First-principles data

r2SCAN on HSE06 geometries gives a platinum atom occupying an aluminum lattice site (PtAl) in α-Al$_{2}$O$_{3}$ (charge -2, spin 1/2, about C1 symmetry, nucleus: Pt with 3 O at 2.01 to 2.12 Å, part of the defect and with the most spin) (remark: transition-metal guests' couplings missed their lab check; this charge is never the stable one; much of the isotropic part may be the PAW potential's error; the orbital term is left out, and may be large; in a test radical the isotropic part was over 25% off the all-electron value) an isotropic ¹⁹⁵Pt hyperfine coupling constant A$_{iso}$ of 298 MHz.

r2SCAN on HSE06 geometries gives a platinum interstitial (Pt$_{\mathrm{i}}$) in wurtzite GaN (charge +1, spin 1/2, about C1 symmetry, nucleus: Pt with 3 N at 1.95 to 2.45 Å and 5 Ga at 2.23 to 2.67 Å, part of the defect and with the most spin) (remark: transition-metal guests' couplings missed their lab check; much of the isotropic part may be the PAW potential's error; the orbital term is left out, and may be large; in a test radical the isotropic part was over 25% off the all-electron value) an isotropic ¹⁹⁵Pt hyperfine coupling constant A$_{iso}$ of -341 MHz.